Task: estimate the GGA-PBEsol result for the (112) surface of TiN (space group Fm-3m) (unreconstructed, vicinal to N-ended (111), second lowest-energy edge termination in PBEsol at midway chemical potentials, whose least coordinated atom is Ti with 3 neighbours, with 1.3 fewer N atoms per period than the crystal and its terraces would have) (remark: not checked against measurements).
Answer: surface energy (chemical potentials midway between the pure elements' limits) 3.17 J/m²

Task: estimate the r2SCAN + Boltzmann transport with a constant mean free path result for HfMo2 (space group P63/mmc, No. 194) (DFT-r2SCAN optimised crystal structure) (remark: this method missed its lab check; the bands' parts of the mean Hall coefficient nearly cancel, so unequal scattering could change even its sign).
Answer: ordinary weak-field Hall coefficient at 295 K (negative if electron-like) (field along a) -2.13 ×10⁻¹⁰ m³/C, ordinary weak-field Hall coefficient at 295 K (negative if electron-like) (field along c) 5.44 ×10⁻¹⁰ m³/C and ordinary weak-field Hall coefficient at 295 K (negative if electron-like) (averaged over directions) 0.389 ×10⁻¹⁰ m³/C

Q: What does PBE0-D3(BJ)//ωB97X-D3(BJ) give for the reactant complex of the gas-phase protolysis Al(N(CH3)2)3 + HCOOH → Al(N(CH3)2)2(HCOO) + HN(CH3)2 (S = 0) (remark: not checked against measurements)?
A: The enthalpy at 298 K relative to the separated reactants is -29.1 kJ/mol.

Task: estimate the scalar-relativistic r2SCAN result for an isolated pair of neutral C and Kr atoms (lowest electronic state found, classical scattering by the repulsive part of the potential, by centre-of-mass energy) (remark: not checked against measurements).
Answer: momentum-transfer cross section (at 100 eV) 2.58 Å², momentum-transfer cross section (at 300 eV) 1.43 Å², momentum-transfer cross section (at 1000 eV) 0.632 Å² and momentum-transfer cross section (at 3000 eV) 0.267 Å²

Q: What does rev-vdW-DF2 give for the band of the antisymmetric Si-O stretch of O bonded to two Si (one mode per cell) at the reacting site after the step O-H* + SiMe3(OEt) → O-SiMe3* + EtOH on SiO2 (amorphous, surface OH: 4.1 nm⁻²) (1.5 nm² surface cell) (remark: such values missed their lab check in r2SCAN+rVV10; one small patch, and a learned potential made the glass; the product may have lower forms)?
A: The harmonic wavenumber is 1011 cm-1.

Q: What does LC-ωPBE-D3(BJ)/SMD//B3LYP-D4 with no outer waters give for the solution-phase binding step Cl⁻ + [PdCl3(H2O)]⁻ ⇄ [PdCl4]²⁻ + H2O (solvent: water) (remark: the same calculation in ωB97M-V/SMD missed its lab check; the method's mean absolute error on like measurements is 8.8 log units)?
A: The log10 of the binding constant at 25 °C is 4.9.

Task: estimate the a collision-limit estimate on CCSD(T)//PBE0-D3(BJ) result for the gas-phase reaction MgCp2 → MgCp + Cp (remark: not checked against measurements).
Answer: log10 of an upper bound on the high-pressure rate constant in s⁻¹ (200 °C) -18.1, log10 of an upper bound on the high-pressure rate constant in s⁻¹ (300 °C) -11.4 and log10 of an upper bound on the high-pressure rate constant in s⁻¹ (400 °C) -6.8

Task: estimate the TASK on r2SCAN+rVV10 geometries result for a parallel-plate capacitor of wurtzite-type Al0.67Sc0.33N(0001) with both Au(111) plates grounded (sharp-interface monodomain model, 8 cation planes, ordered supercell with zigzag minority-cation chains, Au (fcc, Fm-3m) strained to the film's in-plane cell) (remark: the same calculation in r2SCAN+rVV10 missed its lab check; an electrode reconstructed; includes any change in the interface's bonding).
Answer: change in the electron barrier on polarization switching (pointing away from the electrode minus toward it) 0.86 eV

Task: estimate the PBE0-D3(BJ) on r2SCAN+rVV10 geometries result for the reaction Si-O + H2 → Si-H + H-O of one molecule with one Si-O bond in organosilicate glass (SiCOH) with two methyl groups to three Si (modelled as Si27C18O45H54) (at one 1.64 Å bond picked as typical, with the attacked Si bonded to 3 O and 1 C, and the leaving O to 2 Si at an angle of 138° to the bond) (remark: the glass is a bond-switching model).
Answer: calculated gap of the cell at Γ (before the molecule comes) 7.97 eV, calculated gap of the cell at Γ (with the molecule beside it, before it reacts) 8.02 eV, calculated gap of the cell at Γ (at the transition state) 6.71 eV and calculated gap of the cell at Γ (in the product) 8.03 eV

Task: estimate the PBE0-D3(BJ)//ωB97X-D3(BJ) result for the gas-phase dissociative ionization e⁻ + PMe → P⁺ + CH3 + 2 e⁻ (remark: not checked against measurements).
Answer: thermochemical threshold energy at 0 K 13.33 eV

Task: estimate the r2SCAN molecular dynamics result for one impact of a neutral 25 eV Ar atom on chlorinated monoclinic HfO2(-111), with 2.3 terminal Cl and 6.9 bridging Cl per nm² (incident along the normal, aimed at a point 0.1 Å from the highest atom, which is Cl, on a line that passes 0.07 Å from Cl 2.1 Å above the top and 0.70 Å from Hf 0.2 Å below the top, slab at 0 K, depths below the host's highest atom, negative above it) (remark: one trajectory, not a mean).
Answer: gain in potential energy (at 1.2 fs) 0.00 eV, gain in potential energy (at 7.1 fs) 0.10 eV, gain in potential energy (at 13.1 fs) 1.27 eV, gain in potential energy (at 19.4 fs) 7.65 eV, gain in potential energy (at 24.4 fs) 12.82 eV and gain in potential energy (at 39.8 fs) 8.97 eV

Task: estimate the HSE06 ΔSCF on r2SCAN geometries result for a carbon self-interstitial adjacent to a nitrogen interstitial (C_i–N_i) in 4H-SiC (space group P63mc, No. 186) (4H polytype, charge +1, on the Si site with 4 C at 1.89 to 1.90 Å and the C site with 4 Si at 1.88 to 1.90 Å, atom: C with 2 C at 1.34 to 1.42 Å and 1 Si at 1.71 Å, part of the defect) (remark: such values missed their lab check).
Answer: core-level C 1s binding-energy shift (relative to the mean over C's sites in the perfect crystal) 0.80 eV

Q: What does LAK give for NbRhSi (space group Pnma) (r2SCAN structure, axes b < a < c)?
A: The product ρλ of resistivity and mean free path (constant mean free path, along a) is 58.4 ×10⁻¹⁶ Ω m², the product ρλ of resistivity and mean free path (constant mean free path, along b) is 43.5 ×10⁻¹⁶ Ω m², the product ρλ of resistivity and mean free path (constant mean free path, along c) is 55.7 ×10⁻¹⁶ Ω m² and the product ρλ of resistivity and mean free path (constant mean free path, from the conductivity's mean over directions) is 51.7 ×10⁻¹⁶ Ω m².

Task: estimate the transition-state theory on rev-vdW-DF2//r2SCAN+rVV10 result for the reaction SiH3Cl(g) → SiH3* + Cl* (dissociative adsorption; SiH3 goes to the Si rest atom and Cl to the Si adatom) at an adatom and the nearest rest atom (bare Si and bare Si) on clean Si(111)-2×2 with adatoms (cell area 1.54 nm²) (remark: r2SCAN+rVV10 missed its lab check on barriers).
Answer: log10 of the rate of crossing the barrier in s⁻¹ (from the gas at 1 Torr, per free site, 400 °C) 3.2, log10 of the rate of crossing the barrier in s⁻¹ (from the gas at 1 Torr, per free site, 600 °C) 3.0, log10 of the rate of crossing the barrier in s⁻¹ (from the gas at 1 Torr, per free site, 800 °C) 2.9, log10 of the rate of crossing the barrier in s⁻¹ (from the gas at 1 Torr, per free site, 1000 °C) 2.8, log10 of the rate constant of crossing the barrier in s⁻¹ (from the adsorbed state, 400 °C) 10.1 and log10 of the rate constant of crossing the barrier in s⁻¹ (from the adsorbed state, 600 °C) 10.3

Task: estimate the B2GP-PLYP-D3(BJ)//ωB97X-D3(BJ) result for the dissociative attachment process e + MoCl3I → I⁻ + MoCl3 in the gas phase (remark: not checked against measurements).
Answer: thermochemical threshold energy at 0 K -0.55 eV

Q: What does r2SCAN with semicore states give for a Zn atom (bonded to 4 O at 1.93 to 2.00 Å) in melt-quenched amorphous InGaZnO4 (quench rate 3 K/ps) (quenched, defect-free, sample ID 7) (remark: such values missed their lab check; a learned potential made the glass)?
A: The quadrupole coupling C_Q of ⁶⁷Zn is -11.9 MHz.

Task: estimate the HISS result for Cl_O in amorphous In-Ga-Zn-O (In:Ga:Zn = 1:1:2) (EF = E_CBM, chemical potentials from ½Cl2 and ½O2, O site with bonds of 1.90 Å to Ga, 2.08 and 2.25 Å to Zn and 2.09 Å to In before substitution) (remark: a learned potential made the glass; not checked against measurements; one site in one model; includes a lasting rearrangement of the glass).
Answer: formation energy (charge -1) 2.88 eV

Task: estimate the RPBE//r2SCAN+rVV10 result for NH3 adsorbed on a full inhibitor layer of acetic acid (bound by AcOH → C2H3O2* + ½ H2; 7.4 per nm²) on clean (110) surface of tungsten (surface cell area 1.48 nm²) (remark: r2SCAN+rVV10 missed its lab check on layers' densities and losses).
Answer: molecular adsorption energy (negative if bound) 0.05 eV

Task: estimate the PBEsol on rescaled r2SCAN geometries result for a free-standing 0.67 nm thick (010) film of NiSi (space group Pnma) (4 atomic layers, 300 K, current along [001]) (remark: not checked against measurements).
Answer: ballistic conductance per width 4.18 G₀/nm, ballistic conductance per cross-sectional area 0.486 ×10¹⁵ S/m², ratio to the bulk's ballistic conductance per area 0.951 and ratio to the bulk's conductivity (at the same constant relaxation time) 0.626

Q: What does r2SCAN+rVV10 give for a surface Mo atom (bonded to O and 10 Mo, and to F of the adsorbate; 1.1 Å below the adsorbate-free surface's top heavy atom; one of 2 alike) beside intact adsorbed WF6 on Mo(110) with one threefold-site O atom per two top-layer Mo atoms (2×1 periodicity) (at a coverage of 0.89/nm²)?
A: The bond length Mo-O is 2.21 Å, the shortest bond length Mo-Mo is 2.56 Å, the longest bond length Mo-Mo is 3.33 Å and the bond length Mo-F (to the adsorbate) is 2.17 Å.

Q: What does r²SCAN give for a nitrogen vacancy (V_N) in Si2N2O (space group Cmc21, No. 36) (M_tot = 1 μ_B at q = 0, M_tot = 0 μ_B at q = -1) (remark: the same atoms are lower as another defect; such barriers missed their lab check, and real ones can be far lower)?
A: The classical capture barrier from the configuration-coordinate curves (electron capture at charge 0) is 0.41 eV, the Marcus capture barrier (electron capture at charge 0) is 0.38 eV, the classical capture barrier from the configuration-coordinate curves (hole capture at charge -1) is 1.00 eV and the Marcus capture barrier (hole capture at charge -1) is 0.65 eV.

Task: estimate the r2SCAN+rVV10 result for the reaction Si-CH3 + H2O → Si-OH + CH4 of one molecule with one Si-CH3 bond in methyl-terminated OSG (SiCOH) with Me/Si ≈ 0.33 (Si30C10O55H30 cell) (at one 1.83 Å bond picked for a low product, with the attacked Si bonded to 3 O and 1 C, and the leaving C to 3 H and 1 Si at angles of 109°, 112° and 113° to the bond, before the molecule comes) (remark: the glass is a bond-switching model).
Answer: Bader charge of the attacked Si 3.15 e and Bader charge of the leaving C -0.79 e

Q: What does r2SCAN+rVV10//rev-vdW-DF2 give for C adatom layer on HfN(100) terminated by both Hf and N atoms (supercell area of 1.03 nm²) (remark: not checked against measurements; the program warned about an electronic state)?
A: The mean formation energy per adsorbate (1.0 per nm², against CH4(g) and H2(g)) is 2.62 eV, the mean formation energy per adsorbate (3.9 per nm², against CH4(g) and H2(g)) is 2.43 eV and the mean formation energy per adsorbate (5.8 per nm², against CH4(g) and H2(g)) is 2.71 eV.

Task: estimate the HSE06 + transition-state theory with r2SCAN prefactors result for H_i defect in amorphous In-Ga-Zn oxide, cation ratio In:Ga:Zn = 1:1:4 (156-atom cell, configuration 2) (remark: a learned potential made the glass; the activation energy is too high, to judge by measurements).
Answer: log10 of the defect's diffusivity in cm²/s (charge +1, at 100 °C) -18.2, log10 of the defect's diffusivity in cm²/s (charge +1, at 200 °C) -14.4, log10 of the defect's diffusivity in cm²/s (charge +1, at 300 °C) -12.1 and log10 of the defect's diffusivity in cm²/s (charge +1, at 400 °C) -10.5